1. clean β-Si3N4(0001) surface, surface N atom (bonded to H and 2 Si; 0.3 Å below the adsorbate-free surface's top heavy atom) beside reacted H2 (split into H (on N) and H (on Si)), coverage 0.67 per nm²: r2SCAN+rVV10 (remark: the surface is metastable, as it has a lower form; other products may be lower) bond length N-H 1.02 Å, shortest bond length N-Si 1.67 Å, longest bond length N-Si 1.77 Å
2. hydroxylated monoclinic HfO2(001), with 7.6 bridging OH per nm², N atom (in C11H24N3Zr; bonded to H, 2 C and Zr; donating an H bond to O) of reacted ZrCp(NMe2)3 (turned into C11H24N3Zr (with H from the slab, on Hf and O)), coverage 0.95 per nm²: r2SCAN+rVV10 (remark: other products may be lower) bond length N-H 1.02 Å, shortest bond length N-C 1.47 Å, longest bond length N-C 1.48 Å, bond length N-Zr 2.49 Å, hydrogen-bond length from H to its acceptor (donated to O) 2.27 Å, height above the adsorbate-free surface's top heavy atom 2.4 Å